crystal & symmetry & method & result \\
\hline
GdPdBi & F-43m & r2SCAN+rVV10 & single-crystal elastic constant C11 145 GPa; single-crystal elastic constant C12 60.3 GPa; single-crystal elastic constant C44 42.0 GPa \\
Be1 I4 Sr1 & P2$_{1}$/m & r2SCAN+rVV10 & formation energy per atom -1.29 eV per atom \\
C1 Co2 Mg1 Ni1 & P4/mmm & r2SCAN & density of states at the Fermi energy 0.17 per eV per atom \\
SrLaCuSi3 & Fmmm & r2SCAN & n(Si 3p) per atom summed over filled states 3.2; mean energy of the filled silicon 3p states measured from the Fermi level -3.06 eV \\
LiAg3Pt2O6 & C2/m & r2SCAN & energy above hull (E$_{hull}$) 0.0 meV atom⁻¹; atomisation energy per atom 3.98 eV per atom; theoretical density 8.98 g/cm^3; spin-orbit-corrected formation energy per atom -0.775 eV per atom \\
gamma-germanium telluride & Pnma & r2SCAN+rVV10 & single-crystal elastic constant C44 54.4 GPa; single-crystal elastic constant C55 20.9 GPa; single-crystal elastic constant C66 22.5 GPa \\
C12H12Cl2N4O4Pd & Cc & r2SCAN+rVV10 & effective mass of electrons along the crystallographic b axis 2.1 m_e; electron effective mass along the a axis 3.0 m_e; conduction-band effective mass normal to the (001) plane 11 m_e \\
N6 Ti5 Zn1 & C2/m & r2SCAN & ε$_{2}$^inter(3 eV) 4.8; ε$_{2}$^inter(5 eV) 8.9 \\